Simulation summary

When a neutral Ti vacancy (site 3 of 3) in HfTi5N6 (P2/m) (24-atom cell) is calculated with DFT-r2SCAN, the electronic DOS in a window of about ±0.4 eV centered on the Fermi energy is 0.354 states/eV per atom.
When Pt-site Pd in NiPtTi2Si2 (Pmn2_1) (1 in 4) is calculated with r2SCAN+SOC (remark: doubtful: the average over energy may be far from the value at the Fermi level itself, and can even change the other way), the electronic DOS in a window of about ±0.4 eV centered on the Fermi energy is 0.434 states/eV per atom.
When Nb-site Mo in Nb2TaC3 (P-3m1) (1 in 8) is calculated with BLYP, the electronic DOS in a window of about ±0.4 eV centered on the Fermi energy is 0.352 states/eV per atom.
We ran revTPSS on Ru substituting for Ir in IrPtSi2 (Pmn21) (12.5% Ru) (remark: doubtful: the average over energy may be far from the value at the Fermi level itself, and can even change the other way) and found that its electronic DOS in a window of about ±0.4 eV centered on the Fermi energy is 0.162 states/eV per atom.
We ran DFT (LDA) on Sn2NiAg5 (Pmm2) and found that its electronic DOS in a window of about ±0.4 eV centered on the Fermi energy is 0.352 states/eV per atom.
When SrPtSb (P-6m2) (under +0.75% of biaxial strain in the (0001) plane (on the ordered crystal's own axes)) is calculated with DFT-PBE, the electronic DOS in a window of about ±0.4 eV centered on the Fermi energy is 0.479 states/eV per atom.
We ran DFT-r2SCAN on a neutral vacancy on the Ta sublattice in TaNb2TiC4 (P2/m) (32-atom cell) and found that its electronic DOS in a window of about ±0.4 eV centered on the Fermi energy is 0.263 states/eV per atom.
When Ni-site Pd (next to 1 Ge, 6 Ni and 6 Si) in Ni4GeSi3 (R3) (25% Pd) is calculated with DFT-PBEsol, the electronic DOS in a window of about ±0.4 eV centered on the Fermi energy is 0.397 states/eV per atom.
We ran DFT-r2SCAN on Co3PtPd2O6 (C2/m) and found that its electronic DOS in a window of about ±0.4 eV centered on the Fermi energy is 0.135 states/eV per atom.
When Ru2Fe4Co5Ni (I4/mmm) is calculated with DFT-r2SCAN, the electronic DOS in a window of about ±0.4 eV centered on the Fermi energy is 0.991 states/eV per atom, the electron spin polarization in an energy window around EF is -40.95 % and the largest single-site spin moment (m_max) is 2.879 μ_B.
When Ca-site Ba in PtCaSi3 (I4mm) (1 in 5) is calculated with DFT-PBEsol, the electronic DOS in a window of about ±0.4 eV centered on the Fermi energy is 0.292 states/eV per atom.
When Nb-site Zr in SbNbS4 (P3m1) (1 in 4) is calculated with PBE+D3(BJ), the electronic DOS in a window of about ±0.4 eV centered on the Fermi energy is 0.526 states/eV per atom.
When Hf-site Ta (site 1 of 2) in W3Hf3C5 (Cm) (16.7% Ta) is calculated with DFT-r2SCAN, the electronic DOS in a window of about ±0.4 eV centered on the Fermi energy is 0.345 states/eV per atom.
We ran DFT-PBE on a neutral vacancy on the Al sublattice (site 3 of 5) in Al10MoW (P312) (36-atom cell) (remark: doubtful: the average over energy may be far from the value at the Fermi level itself, and can even change the other way) and found that its electronic DOS in a window of about ±0.4 eV centered on the Fermi energy is 0.273 states/eV per atom.
We ran rVV10 on Mo3PtTe5Se3 (Pm) and found that its electronic DOS in a window of about ±0.4 eV centered on the Fermi energy is 0.340 states/eV per atom.
We ran DFT (LDA) on a neutral vacancy on the Mo sublattice in MoWTaP3 (P3m1) (24-atom cell) and found that its electronic DOS in a window of about ±0.4 eV centered on the Fermi energy is 0.388 states/eV per atom.
When a neutral vacancy on the La sublattice in La2H5 (I4_1/amd) (28-atom cell) is calculated with DFT-PBEsol, the electronic DOS in a window of about ±0.4 eV centered on the Fermi energy is 0.101 states/eV per atom.
We ran DFT-PBEsol on Nb3TaSi4C8 (I-4m2) and found that its electronic DOS in a window of about ±0.4 eV centered on the Fermi energy is 0.555 states/eV per atom and its enthalpy of mixing ΔH_mix from the P-4m2 end members NbSiC2 and TaSiC2 is -0.318 meV/atom.
When a neutral Ge-on-Si antisite defect in Co3Ti3GeSi2 (P31m) (27-atom cell) is calculated with DFT-PBEsol, the electronic DOS in a window of about ±0.4 eV centered on the Fermi energy is 0.741 states/eV per atom, the total spin moment ms of the cell is 0.000 μ_B and the largest single-site spin moment (m_max) is 0.000 μ_B.
We ran DFT-r2SCAN on InAgLi2 (F-43m) and found that its electronic DOS in a window of about ±0.4 eV centered on the Fermi energy is 0.323 states/eV per atom.
We ran DFT-PBEsol on a neutral vacancy on the W sublattice in W2Zr (I4_1/amd) (under -2.4% of biaxial strain in the (001) plane, 24-atom cell) and found that its electronic DOS in a window of about ±0.4 eV centered on the Fermi energy is 0.740 states/eV per atom.
We ran PBE+D3(BJ) on Te-site I in CdI2-type titanium ditelluride (1 in 18) and found that its electronic DOS in a window of about ±0.4 eV centered on the Fermi energy is 0.525 states/eV per atom.
When a neutral vacancy in hexagonal close-packed rhenium (36-atom cell) is calculated with DFT-PBEsol, the electronic DOS in a window of about ±0.4 eV centered on the Fermi energy is 0.890 states/eV per atom.
We ran DFT-PBEsol on Sb substituting for Ti in TiOTe (P3m1) (1 in 9) (remark: doubtful) and found that its electronic DOS in a window of about ±0.4 eV centered on the Fermi energy is 0.438 states/eV per atom.
We ran DFT-PBE on La-site Y in CaCu5-type Cu5La (1 in 6) and found that its electronic DOS in a window of about ±0.4 eV centered on the Fermi energy is 0.591 states/eV per atom.
We ran DFT-PBEsol on a neutral vacancy on the N sublattice in ZrHfCN (P3m1) (36-atom cell) and found that its electronic DOS in a window of about ±0.4 eV centered on the Fermi energy is 0.292 states/eV per atom.
When C-site O in WHfCGe (R3m) (1 in 7) is calculated with DFT-PBE, the electronic DOS in a window of about ±0.4 eV centered on the Fermi energy is 0.480 states/eV per atom.
We ran DFT (LDA) on body-centered cubic tin (remark: doubtful) and found that its electronic DOS in a window of about ±0.4 eV centered on the Fermi energy is 0.555 states/eV per atom.
When InMg (Amm2) is calculated with DFT-PBE, the electronic DOS in a window of about ±0.4 eV centered on the Fermi energy is 0.456 states/eV per atom.
We ran DFT-PBE on a neutral W vacancy in WTi3Si4 (Pmm2) (32-atom cell) and found that its electronic DOS in a window of about ±0.4 eV centered on the Fermi energy is 0.657 states/eV per atom.
When a neutral Hf vacancy in HfNb3N4 (P-6m2) (32-atom cell) is calculated with DFT-PBEsol, the electronic DOS in a window of about ±0.4 eV centered on the Fermi energy is 0.249 states/eV per atom.
When a neutral vacancy on the Ta sublattice in CrMo2TaN4 (P-6m2) (32-atom cell) is calculated with DFT-PBEsol (remark: doubtful: the average over energy may be far from the value at the Fermi level itself, and can even change the other way), the electronic DOS in a window of about ±0.4 eV centered on the Fermi energy is 0.549 states/eV per atom.